Calculations on tetragonal ZnCdMg2Se4 (#121) with DFT (PBEsol) yield a Θ_D (elastic) of 226.6 K. With DFT (PBEsol), we obtain for a neutral Zn vacancy in Mg4LaZn (Pmma) (24-atom cell) a mean density of states in a window of roughly ±0.4 eV centred on E_F of 0.641 states/eV per atom. Calculations on vanadium-site Zr (next to 3 Ge and 7 Si) in orthorhombic Mo2V2Ge3Si5 (#38) (1 out of 6) with PET-OMat-S (machine-learned potential) yield a ΔE_sub of 0.29 eV. With r²SCAN+D3(BJ), we obtain for HfTiSe3Te (Pm) a length of lattice vector a of 6.350 Å, a cell length b of 3.699 Å, a length of lattice vector c of 6.427 Å, a calculated density of 6.500 g/cm^3, a mean distance to the closest neighbouring atom of 2.617 Å and a β (conventional cell) of 90.26 deg. Calculations on triclinic VMnMgP2O8F2 (#2) with r2SCAN meta-GGA yield a largest on-site spin moment of 3.803 Bohr magnetons. With DFT (PBEsol), we obtain for tetragonal Sn4AgSb5 (#139) an incompressibility of 61 GPa. With r²SCAN+D3(BJ), we obtain for Cu3Au-type SnPt3 a mean density of states in a window of roughly ±0.4 eV centred on E_F of 0.314 states/eV per atom. Calculations on a (11-20)-oriented CrSi2-type TaGe2 surface (6.6 Å thick layer) with r2SCAN meta-GGA yield a mean distance to the closest neighbouring atom of 2.619 Å, a slab thickness between the outermost nuclei of 5.100 Å and a separation of the closest pair of atoms of 2.593 Å. Calculations on a neutral Zr monovacancy in cubic AlZrSr2O6 (#225) (40-atom host supercell, chemical potentials taken from the elemental phases) with r²SCAN+SOC yield a ΔE_f of 18.10 eV. With r2SCAN meta-GGA, we obtain for trigonal PtPdSb2 (#164) a cell volume per atom of 20.8 Å3/atom. Calculations on a neutral Cd vacancy (6-fold site) in CdZnSiO4 (Cm) (28-atom cell, from the pure elements) with HSE06 hybrid DFT (remark: doubtful: it includes the strain energy of another functional's geometry) yield a ΔE_f of 4.90 eV. Calculations on thortveitite-type Ca2As2O7 with HISS yield a calculated electronic band gap of 6.85 eV. Calculations on a neutral Au monovacancy in cubic AuHf3N (#221) (40-site supercell) with r2SCAN meta-GGA yield a mean outward NN displacement Δr around the defect of -0.005 Å and a largest displacement of a host atom of 0.007 Å. With r2SCAN meta-GGA, we obtain for Ta-site Zr in cubic AlTa3 (#223) (1 out of 24) a length of lattice vector a of 5.193 Å, a mean dopant–neighbour distance over the 14 closest atoms of 3.063 Å and a change in average atomic volume of 0.817 %. Calculations on a neutral O interstitial in rhombohedral MnRb4Br6 (#167) (44-atom host supercell, chemical potentials taken from the elemental phases) with HSE06 hybrid DFT yield a ΔE_f of 0.76 eV. Calculations on Cu2CdGeSe3S (Cm) with r2SCAN meta-GGA yield a mean interatomic distance between selenium and its 4 nearest neighbouring atoms of 2.476 Å and a mean interatomic distance between sulfur and its 4 nearest neighbouring atoms of 2.347 Å.